Computed values

Q: What does MACE-MPA-0 (machine-learned potential) give for Ba4MgCuGe4O14 in P-4?
A: The transverse acoustic velocity vT in polycrystalline form is 2.592 km/s and the Debye characteristic temperature from elastic data is 335.7 K.

Q: What does DFT-r2SCAN give for hafnium chromium nitride (Hf5CrN6) in P2/m?
A: The near-Fermi-level density of states (DOS, window half-width ≈ 0.4 eV) is 0.332 states/eV per atom, the spin polarisation in the vicinity of the Fermi level is 4.27 % and the highest spin magnetic moment among all atomic sites is 2.298 μ_B.

Q: What does DFT-HSE06 give for the (11-20) facet of palladium gallium oxide (PdGaO2) in R-3m (slab thickness = 8.8 Å)?
A: The near-Fermi-level density of states (DOS, window half-width ≈ 0.2 eV) is 0.222 states/eV per atom.

Q: What does DFT (LDA) give for gallium tin telluride (GaSnTe) in R-3m (remark: without LO-TO splitting)?
A: The highest phonon wavenumber at q = 0 (without LO–TO splitting) is 244 cm-1.

Q: What does DFT-PBEsol give for a neutral vanadium monovacancy in magnesium vanadium oxide (MgVO2) in C2/m (32-atom supercell, elemental reference states)?
A: The energy of formation is -1.45 eV.

Q: What does DFT-PBEsol give for a neutral C vacancy (site 2 of 5) in Zr2Nb2WC5 in Cm (30-atom cell, from the pure elements)?
A: The energy of formation is 0.20 eV.

Task: estimate the DFT-HSE06 result for the (101) facet of calcium rhodium silicide (CaRhSi) in P4/nmm (slab thickness = 14.0 Å).
Answer: calculated energy band gap 0.00 eV

Task: estimate the CHGNet 0.3.0 (machine-learned potential) result for intermetallic Ti4TaW13 in P3m1 (near configuration) (remark: doubtful: the cells may differ in a second way, such as a distortion that only some of them made, so their differences needn't come from the stated change).
Answer: pair association energy (negative favors association) 0.253 eV

Task: estimate the rVV10 result for a free-standing 2D crystal of ordered Sn0.5Ge0.5Se in P21/c (layer number N = 1) (remark: doubtful: it relaxed to a cell whose proportions differ from the given one's by over 8%).
Answer: calculated smallest direct gap 1.117 eV

Q: What does DFT-r2SCAN give for Re substituting for Ga in chalcopyrite CuGaS2 (1/8 substitution)?
A: The unit cell dimension a is 5.312 angstrom and the unit-cell edge length c is 10.53 angstrom.

Q: What does r2SCAN+D4 give for Al4Sb3P in P-43m?
A: The calculated largest gap near EF is 1.238 eV and the calculated E_gap (HOMO-LUMO) is 1.238 eV.

Q: What does r2SCAN+SOC give for scandium arsenide (Sc2As) in P4/nmm (remark: doubtful: it includes the strain energy of another functional's geometry)?
A: The formation energy from the elements is -1.13 eV/atom.